Calculated properties

At the r²SCAN level, ZrWIr6 in P-6m2 shows a nearest neighbours (Ir–Ir) of 2.67 Å, a nearest neighbours (W–Ir) of 2.75 Å and a nearest neighbours (Zr–Ir) of 2.78 Å.
According to r²SCAN, ThPd in Pnma has a nearest neighbours (Pd–Pd) of 2.96 Å and a nearest neighbours (Th–Pd) of 3.03 Å.
According to r²SCAN, Nb5Cr4Mn in P4/mmm has a nearest neighbours (Nb–Mn) of 2.66 Å and a nearest neighbours (Nb–Cr) of 2.68 Å.
At the r²SCAN level, Sc3Pd5Ag in P63/mcm shows a nearest neighbours (Sc–Pd) of 2.61 Å, a nearest neighbours (Ag–Ag) of 2.76 Å and a nearest neighbours (Pd–Pd) of 2.76 Å.
According to r2SCAN+rVV10, CsHoMgCl6 in P312 has a nearest neighbours (Mg–Cl) of 2.51 Å, a nearest neighbours (Ho–Cl) of 2.62 Å and a nearest neighbours (Cs–Cl) of 3.43 Å.
According to r2SCAN+rVV10, C20H12ClNO4S in P-1 has a nearest neighbours (C–H) of 1.08 Å, a nearest neighbours (C–O) of 1.22 Å, a nearest neighbours (C–C) of 1.35 Å, a nearest neighbours (C–N) of 1.38 Å, a nearest neighbours (C–Cl) of 1.74 Å and a nearest neighbours (C–S) of 1.75 Å.
According to r²SCAN, Li4GaIrO6 in C2 has a nearest neighbours (Ir–O) of 1.94 Å, a nearest neighbours (Ga–O) of 1.98 Å and a nearest neighbours (Li–O) of 2.03 Å.
At the r²SCAN level, LuAlO3 in Cmcm shows a nearest neighbours (Al–O) of 1.74 Å and a nearest neighbours (Lu–O) of 2.19 Å.
At the r²SCAN level, CaBiRh2O6 in R3 shows a nearest neighbours (Rh–O) of 2.02 Å, a nearest neighbours (Bi–O) of 2.30 Å and a nearest neighbours (Ca–O) of 2.30 Å.
According to r²SCAN, RbLiHo2O4 in Cmcm has a nearest neighbours (Li–O) of 1.91 Å, a nearest neighbours (Ho–O) of 2.23 Å and a nearest neighbours (Rb–O) of 2.89 Å.
At the r²SCAN level, Sc6CoIr5 in Cmmm shows a nearest neighbours (Sc–Co) of 2.75 Å and a nearest neighbours (Sc–Ir) of 2.75 Å.
At the r²SCAN level, ZrFe4Al8 in I4/mmm shows a nearest neighbours (Fe–Fe) of 2.48 Å, a nearest neighbours (Fe–Al) of 2.50 Å and a nearest neighbours (Zr–Al) of 2.91 Å.
According to r2SCAN+rVV10, C4H2Cl2N4O3 in P21/c has a nearest neighbours (H–O) of 0.97 Å, a nearest neighbours (C–N) of 1.27 Å, a nearest neighbours (O–N) of 1.35 Å and a nearest neighbours (C–Cl) of 1.71 Å.
According to r2SCAN+rVV10, plumboselite (Pb3O2(SeO3)) in Cmc21 has a nearest neighbours (Se–O) of 1.70 Å and a nearest neighbours (Pb–O) of 2.19 Å.
At the r²SCAN level, La2Pt3Si5 in Ibam shows a nearest neighbours (Pt–Si) of 2.46 Å and a nearest neighbours (La–Si) of 3.10 Å.
According to r²SCAN, Mg2Ag3Ga2 in Immm has a nearest neighbours (Ag–Ga) of 2.60 Å and a nearest neighbours (Mg–Ag) of 2.79 Å.
According to r²SCAN, Sr2Ag2Sn3 in C2/m has a nearest neighbours (Ag–Sn) of 2.88 Å and a nearest neighbours (Sr–Ag) of 3.29 Å.
At the r2SCAN+U level, Ca2NiFeO6 in C2/m shows a nearest neighbours (Fe–O) of 1.88 Å, a nearest neighbours (Ni–O) of 1.91 Å and a nearest neighbours (Ca–O) of 2.31 Å.
According to r²SCAN, Ce6MnSi2S14 in P3 has a nearest neighbours (Si–S) of 2.10 Å, a nearest neighbours (Mn–S) of 2.59 Å and a nearest neighbours (Ce–S) of 2.84 Å.
According to r²SCAN, NaLi2RuH5 in Immm has a nearest neighbours (Ru–H) of 1.71 Å, a nearest neighbours (Li–H) of 1.98 Å and a nearest neighbours (Na–H) of 2.52 Å.
According to r²SCAN, Y12Ni6Bi in Im-3 has a nearest neighbours (Ni–Ni) of 2.35 Å, a nearest neighbours (Y–Ni) of 2.64 Å and a nearest neighbours (Y–Bi) of 3.53 Å.
According to r2SCAN+U, YBiFe6(BO3)8 in P2 has a nearest neighbours (B–O) of 1.37 Å, a nearest neighbours (Fe–O) of 1.97 Å, a nearest neighbours (Y–O) of 2.33 Å and a nearest neighbours (Bi–O) of 2.40 Å.
At the r2SCAN+U level, Tl3TiF6 in Immm shows a nearest neighbours (Ti–F) of 1.97 Å and a nearest neighbours (Tl–F) of 2.66 Å.
At the r2SCAN+rVV10 level, BaSrMgS3 in Pnma shows a nearest neighbours (Mg–S) of 2.42 Å, a nearest neighbours (Sr–S) of 2.94 Å and a nearest neighbours (Ba–S) of 3.15 Å.